Computed values

Q: What does r2SCAN+rVV10 give for Al(Sc)⁰ in YSc2Al (space group P4/mmm) (32-atom supercell)?
A: The density of states within about 0.4 eV of the Fermi level is 1.093 states/eV per atom.

Q: What does rev-vdW-DF2 give for the (010) surface of YIrGe (space group Pnma) (8.5 Å thick film)?
A: The work function is 3.89 eV.

Task: estimate the SCAN+rVV10 result for the (110) surface of Mg2ZnS2Se (space group Cmc21) (6.0 Å film).
Answer: ionization energy 6.56 eV

Q: What does hybrid DFT (HSE06) give for Lu(V) (12-fold site) in V5Se4 (space group I4/m) (1 out of 15)?
A: The density of states within about 0.4 eV of the Fermi level is 0.467 states/eV per atom.

Q: What does r2SCAN+D3(BJ)-ATM give for the (100) surface of Mg2CdZnO4 (space group I-42m) (7.1 Å thick film)?
A: The ionization energy is 6.23 eV.

Q: What does r2SCAN+rVV10 give for O(S) in Rb2Pt3S4 (space group Fmmm) (1 out of 16)?
A: The calculated widest gap near the Fermi level is 1.530 eV and the calculated gap between filled and empty levels is 1.530 eV.

Task: estimate the TPSS result for Al2AsN (space group Cm).
Answer: volume 15.6 Å³/atom

Task: estimate the hybrid DFT (HSE06) result for Nb4SnAuC2 (space group C2/m).
Answer: calculated band gap 0.00 eV